DFT results

amorphous ZnSnO3, reaction Sn-O + H2 → Sn-H + H-O of one molecule with one Sn-O bond, at one 2 Å bond picked as typical, with the attacked Sn bonded to 5 O, and the leaving O to 2 Sn and 1 Zn at angles of 126° and 132° to the bond, at the transition state by r2SCAN+rVV10 (remark: a learned potential made the glass; reducing the cations instead may be far more favourable; the attacked bond doesn't fully break) -> Bader charge of the attacked Sn 2.47 e, Bader charge of the leaving O -1.25 e, Bader charge of the molecule's attacking H -0.39 e, Bader charge of the transferred H 0.46 e